| formula | symmetry | theory | remark | formation energy per atom [eV/atom] |
|---|---|---|---|---|
| tetragonal In$_{2}$Ga$_{2}$AlN$_{5}$ | I$\bar{4}$m2 | DFT-HSE06 | doubtful: it includes the strain energy of another functional's geometry | -0.43 |